homogeneous gas reaction in which CuI and SiCl4 swap ligands to yield CuCl and SiCl3I
functional: PW6B95-D3(BJ)//ωB97X-D3(BJ)
remark: not checked against measurements; the saddle lies below the separated products
activation enthalpy at 298 K relative to the separated reactants on the singlet surface: 43.8 kJ/mol

protonolysis reaction Nb(CH3O)5(g) + HCl(g) → Nb(CH3O)4Cl(g) + CH3OH(g)
functional: r2SCAN-D4//ωB97X-D3(BJ)
remark: the same calculation in ωB97M-V missed its lab check on activation energies
activation enthalpy at 298 K relative to the separated reactants on the singlet surface: -32.7 kJ/mol

gas-phase reaction Mo(cyclo[CH2CHCHCHCHCHCH])(CO)2 + Si(OH)(NH2)3 → MoH(cyclo[CH2CHCHCHCHCHCH])(OSi(NH2)3)(CO)2, second reactant: a molecular model of a silanol on nitride; surface modeled: silicon nitride
functional: PW6B95-D3(BJ)//ωB97X-D3(BJ)
remark: not checked against measurements
activation enthalpy at 298 K relative to the separated reactants on the singlet surface: 8.0 kJ/mol

protonolysis reaction In(CH3)2Cl(g) + HCl(g) → In(CH3)Cl2(g) + CH4(g)
functional: PW6B95-D3(BJ)//ωB97X-D3(BJ)
remark: the same calculation in ωB97M-V missed its lab check on activation energies
activation enthalpy at 298 K relative to the separated reactants on the singlet surface: 34.7 kJ/mol

protolysis reaction PtF6(g) + (CH3)3CNH2(g) → Pt((CH3)3CNH)F5(g) + HF(g)
functional: PW6B95-D3(BJ)//ωB97X-D3(BJ)
remark: the same calculation in ωB97M-V missed its lab check on activation energies; strong spin-orbit coupling is left out
enthalpic barrier at 298 K from infinitely separated reactants along the triplet reaction path: -88.0 kJ/mol

protonolysis of Si(CH3)3(N(CH3)2) by HBr in the gas phase, yielding SiBr(CH3)2(N(CH3)2) and CH4
functional: ωB97M-V//ωB97X-D3(BJ)
remark: this method missed its lab check on activation energies
activation enthalpy at 298 K relative to the separated reactants on the singlet surface: 107.4 kJ/mol

homogeneous gas reaction in which GeCl3CH3 and Al(CH3)3 swap ligands to yield GeCl2(CH3)2 and Al(CH3)2Cl
functional: PBE0-D3(BJ)//ωB97X-D3(BJ)
remark: not checked against measurements
activation enthalpy at 298 K relative to the separated reactants on the singlet surface: 44.0 kJ/mol

protonolysis reaction Ti(NH2)Cl3(g) + NH3(g) → Ti(NH2)2Cl2(g) + HCl(g)
functional: CCSD(T)//ωB97X-D3(BJ)
remark: the same calculation in ωB97M-V missed its lab check on activation energies; the saddle lies below the separated products; its basis overbinds saddles with such heavy atoms, so the barrier is probably too low
activation enthalpy at 298 K relative to the separated reactants on the singlet surface: 60.7 kJ/mol

the gas-phase abstraction Ti(N(CH3)2)3Cp + CH3 → Ti(CH3NCH2)(N(CH3)2)2Cp + CH4
functional: PBE0-D3(BJ)//ωB97X-D3(BJ)
remark: the same calculation in ωB97M-V missed its lab check on activation energies
activation enthalpy ΔH‡ at 298 K for the doublet pathway from isolated reactants: 10.5 kJ/mol

gas-phase abstraction Ru(cymene)(tmm) + F → Ru(cyclo[C(C(CH3)2)CHCHC(CH3)CHCH])(tmm) + HF, cymene: p-cymene, tmm: trimethylenemethane
functional: r2SCAN-D4//ωB97X-D3(BJ)
remark: the same calculation in ωB97M-V missed its lab check on activation energies
activation enthalpy ΔH‡ at 298 K for the doublet pathway from isolated reactants: -186.5 kJ/mol

the gas-phase abstraction SiH2I2 + NH2 → SiHI2 + NH3
functional: PW6B95-D3(BJ)//ωB97X-D3(BJ)
remark: the same calculation in ωB97M-V missed its lab check on activation energies
activation enthalpy ΔH‡ at 298 K for the doublet pathway from isolated reactants: -0.5 kJ/mol

the gas-phase abstraction Cu(P(CH3)3)(acac) + NH2 → Cu(CH3C(O)CHC(CH2)O)(P(CH3)3) + NH3, acac: acetylacetonate
functional: r2SCAN-D4//ωB97X-D3(BJ)
remark: the same calculation in ωB97M-V missed its lab check on activation energies
activation enthalpy ΔH‡ at 298 K for the doublet pathway from isolated reactants: 1.6 kJ/mol

protonolysis reaction Sn(CH3)Cl3(g) + HCl(g) → SnCl4(g) + CH4(g)
functional: r2SCAN-D4//ωB97X-D3(BJ)
remark: the same calculation in ωB97M-V missed its lab check on activation energies
activation enthalpy at 298 K relative to the separated reactants on the singlet surface: 121.9 kJ/mol

the gas-phase ligand exchange Pt(CH3)2(cod) + SiH3N(CH3)2 → Pt(N(CH3)2)(CH3)(cod) + SiH3CH3, cod: 1,5-cyclooctadiene
functional: PBE0-D3(BJ)//ωB97X-D3(BJ)
remark: not checked against measurements
activation enthalpy at 298 K relative to the separated reactants on the singlet surface: 144.3 kJ/mol

protonolysis reaction AlH(CH3)2(g) + PH3(g) → AlH(CH3)(PH2)(g) + CH4(g)
functional: r2SCAN-D4//ωB97X-D3(BJ)
remark: the same calculation in ωB97M-V missed its lab check on activation energies
activation enthalpy at 298 K relative to the separated reactants on the singlet surface: 55.9 kJ/mol

protonolysis reaction MoBr4(g) + N2H4(g) → Mo(NH2NH)Br3(g) + HBr(g)
functional: PW6B95-D3(BJ)//ωB97X-D3(BJ)
remark: the same calculation in ωB97M-V missed its lab check on activation energies; the saddle lies below the separated products
enthalpic barrier at 298 K from infinitely separated reactants along the triplet reaction path: -10.7 kJ/mol

homogeneous gas reaction in which GaF3 and SiCl4 swap ligands to yield GaClF2 and SiCl3F
functional: CCSD(T)//ωB97X-D3(BJ)
remark: not checked against measurements; its basis overbinds saddles with such heavy atoms, so the barrier is probably too low
activation enthalpy at 298 K relative to the separated reactants on the singlet surface: -7.6 kJ/mol

homogeneous gas reaction in which Sn(CH3)4 and Zn(C2H5)2 swap ligands to yield Sn(C2H5)(CH3)3 and Zn(C2H5)(CH3)
functional: r2SCAN-D4//ωB97X-D3(BJ)
remark: not checked against measurements
activation enthalpy at 298 K relative to the separated reactants on the singlet surface: 111.3 kJ/mol

protonolysis reaction GeH(OCH3)3(g) + CH3OH(g) → Ge(OCH3)4(g) + H2(g)
functional: r2SCAN-D4//ωB97X-D3(BJ)
remark: the same calculation in ωB97M-V missed its lab check on activation energies
activation enthalpy at 298 K relative to the separated reactants on the singlet surface: 111.5 kJ/mol

protonolysis reaction Al(CH3)2(OH)(g) + H2O(g) → Al(CH3)(OH)2(g) + CH4(g)
functional: PW6B95-D3(BJ)//ωB97X-D3(BJ)
remark: the same calculation in ωB97M-V missed its lab check on activation energies
activation enthalpy at 298 K relative to the separated reactants on the singlet surface: -9.0 kJ/mol

homogeneous gas reaction in which In(CH3)3 and SiF4 swap ligands to yield In(CH3)2F and SiF3CH3
functional: PBE0-D3(BJ)//ωB97X-D3(BJ)
remark: not checked against measurements
activation enthalpy at 298 K relative to the separated reactants on the singlet surface: 57.6 kJ/mol

homogeneous gas-phase silylation step WO2Cl2 + SiH2Cl2 → WO2(SiHCl2)Cl + HCl
functional: r2SCAN-D4//ωB97X-D3(BJ)
remark: not checked against measurements
activation enthalpy at 298 K relative to the separated reactants on the singlet surface: 161.2 kJ/mol

gas-phase protolysis RhCp(CO)2 + CH3C(O)OH → Rh(CH3C(O)O)(CO)2 + CpH
functional: r2SCAN-D4//ωB97X-D3(BJ)
remark: the same calculation in ωB97M-V missed its lab check on activation energies; part of the path wasn't followed, so the barrier may be higher
activation enthalpy at 298 K relative to the separated reactants on the singlet surface: 64.0 kJ/mol

protonolysis reaction Hf(CH3O)(OH)3(g) + H2O(g) → Hf(OH)4(g) + CH3OH(g)
functional: PW6B95-D3(BJ)//ωB97X-D3(BJ)
remark: the same calculation in ωB97M-V missed its lab check on activation energies; the saddle lies below the separated products
activation enthalpy at 298 K relative to the separated reactants on the singlet surface: -6.2 kJ/mol

protonolysis reaction AlF3(g) + PH3(g) → Al(PH2)F2(g) + HF(g)
functional: PW6B95-D3(BJ)//ωB97X-D3(BJ)
remark: the same calculation in ωB97M-V missed its lab check on activation energies; the saddle lies below the separated products
activation enthalpy at 298 K relative to the separated reactants on the singlet surface: 85.1 kJ/mol

the gas-phase abstraction B(CH3)3 + CH3 → B(CH2)(CH3)2 + CH4
functional: ωB97M-V//ωB97X-D3(BJ)
remark: this method missed its lab check on activation energies
activation enthalpy ΔH‡ at 298 K for the doublet pathway from isolated reactants: 38.8 kJ/mol

the gas-phase ligand exchange HfH2(CH3O)2 + AlH3 → HfH3(CH3O) + AlH2(CH3O)
functional: PW6B95-D3(BJ)//ωB97X-D3(BJ)
remark: not checked against measurements; the saddle lies below the separated products
activation enthalpy at 298 K relative to the separated reactants on the singlet surface: -70.6 kJ/mol

oxidative addition reaction Ru(PF3)4 + HCl → RuHCl(PF3)4 in the gas phase
functional: ωB97M-V//ωB97X-D3(BJ)
remark: this method missed its lab check on activation energies
activation enthalpy at 298 K relative to the separated reactants on the singlet surface: -49.8 kJ/mol

gas-phase oxygen transfer Ir(C2H4)(acac) + N2O → IrO(C2H4)(acac) + N2, acac: acetylacetonate
functional: ωB97M-V//ωB97X-D3(BJ)
remark: this method missed its lab check on activation energies; strong spin-orbit coupling is left out; a far lower saddle may exist
enthalpic barrier at 298 K from infinitely separated reactants along the triplet reaction path: 63.2 kJ/mol

protonolysis reaction Pt(CH3)I(CO)2(g) + HI(g) → PtI2(CO)2(g) + CH4(g)
functional: ωB97M-V//ωB97X-D3(BJ)
remark: this method missed its lab check on activation energies
activation enthalpy at 298 K relative to the separated reactants on the singlet surface: 94.4 kJ/mol

gas-phase reaction Pt(CH3)2(cod) + N2H4 → Pt(CH3)2(NH2)2(cod), cod: 1,5-cyclooctadiene
functional: PW6B95-D3(BJ)//ωB97X-D3(BJ)
remark: the same calculation in ωB97M-V missed its lab check on activation energies; spin-contaminated
activation enthalpy at 298 K relative to the separated reactants on the singlet surface: 259.4 kJ/mol

protolysis reaction MoI4(g) + (CH3)2NNH2(g) → Mo(CH3N(CH3)NH)I3(g) + HI(g)
functional: PBE0-D3(BJ)//ωB97X-D3(BJ)
remark: the same calculation in ωB97M-V missed its lab check on activation energies; the saddle lies below the separated products
enthalpic barrier at 298 K from infinitely separated reactants along the triplet reaction path: -9.4 kJ/mol